## CaFe2Si2 (I4/mmm, tetragonal), under uniaxial strain of +2% in the [100] direction, other dimensions fixed
PBEsol+SOC results
net magnetization: 0.56 μ_B/atom

## γ-titanium aluminide (P4/mmm, tetragonal)
r2SCAN results
lattice constant a: 2.810 Å
lattice constant c: 4.066 Å
volumetric mass density: 3.871 g/cm³
mean nearest-neighbour (NN) spacing: 2.810 Å
observed: TiAl (tetragonal P4/mmm): a = 2.831, c = 4.067 Å (phase in multiphase Ta-doped Ti-Al alloy, XRD Rietveld refinement); TiAl (γ, L1_0, P4/mmm): density 3.837 g/cm³

## AgInZrSe3 (P21/m, monoclinic)
PBEsol results
bulk modulus K: 37 GPa

## SrMg4AsP7 (P1, triclinic)
PBEsol results
bulk modulus K: 60 GPa

## Cs2AcLaSe4 (P2/m, monoclinic)
r2SCAN results
cell volume per atom: 37.8 A^3/atom

## BaNiAs (P-6m2, hexagonal)
r2SCAN results
density of states within about 0.2 eV of the Fermi energy: 0.912 states/eV per atom
average Fermi velocity: 3.055 10⁵ m/s

## SiSnO4 (P21/c, monoclinic)
PET-OMAD-S (machine-learned potential) results
shear modulus (VRH average): 129.3 GPa
Hill-averaged Young's modulus: 324.9 GPa
ν_H: 0.256
longitudinal sound speed in the polycrystalline material: 8.151 km/s
v_t (polycrystal): 4.666 km/s
Debye temperature from elastic constants: 720.7 K

## NaAgS (P4/nmm, tetragonal)
HSE06 results
computed energy gap: 1.28 eV

## InGaAsP (P-4m2, tetragonal), under uniaxial strain of +1.5% in the [001] direction, other dimensions fixed
PBEsol results
computed lowest direct bandgap: 0.247 eV

## NaLi2Ag3C6 (R32, rhombohedral)
HSE06 results
highest phonon frequency at q = 0 for the cell used in the calculation: 2050 cm⁻¹
alloy formation enthalpy from the P-6m2 parent compounds LiAgC2 and NaAgC2: 3.056 meV per atom

## Cs2H2FCl3 (Fmm2), +1.2% uniaxial strain along [100]
r2SCAN results
computed lowest direct bandgap: 5.442 eV

## white tin (tin), -1.2% axial strain in the [100] direction
HSE12s results
density of states within about 0.2 eV of the Fermi energy: 0.403 states/eV per atom
average Fermi velocity: 14.53 10⁵ m/s
uniaxial stress (+ tensile, − compressive): -0.645 GPa

## Cs2ZrSe3 (Cmcm, orthorhombic)
AM05 results
formation energy from the elements: -1.54 eV/atom

## La3YSc4Sb4 (I4mm), +1.8% shear strain between [001] and [100]
rev-vdW-DF2 results
density of states within about 0.4 eV of the Fermi energy: 1.186 states/eV per atom

## GaAlTeSSe (P1, triclinic)
r2SCAN results
cell volume per atom: 26.6 A^3/atom

## Ga5P4As (R3m, rhombohedral), at the lattice parameters of Ga5P4Sb
SevenNet-0 (machine-learned potential) results
remark: without LO-TO splitting
top zone-centre optical mode: 323 cm⁻¹